Simulation summary

Task: estimate the PET-OMat-S (machine-learned potential) result for La2CuPd5Al intermetallic (space group Cm, monoclinic) (remark: doubtful: the cell and its end members may not have kept one structure).
Answer: mixing enthalpy with respect to P-3m1 La2Pd6Al and P-3m1 La2Cu6Al 1.182 meV per atom